Ga10N8AsP (C222) by r2SCAN => crystal density 5.801 g/cc, average nearest-neighbour interatomic distance 2.015 Å, lattice constant a 4.735 Å, b 23.37 Å, unit cell dimension c 4.735 Å, first-shell ⟨d⟩ at the Ga site 1.986 Å
IrNiCoCu (P3m1) by r2SCAN => crystal density 12.74 g/cc, average nearest-neighbour interatomic distance 2.493 Å, lattice constant a 2.612 Å, unit cell dimension c 8.239 Å, mean bond length between the Ni site and its 12 nearest neighbours 2.546 Å
Pb2ZrSnO6 (P4mm) by PBEsol => crystal density 8.493 g/cc, average nearest-neighbour interatomic distance 2.141 Å, lattice constant a 4.121 Å, unit cell dimension c 8.294 Å, first-shell ⟨d⟩ at the Sn site 1.988 Å
Ni4Co4Si3Ge (Pm) by r2SCAN => crystal density 8.121 g/cc, average nearest-neighbour interatomic distance 2.296 Å, lattice constant a 4.961 Å, b 3.669 Å, unit cell dimension c 7.049 Å, ∠(a, c) of the conventional cell 90.10 °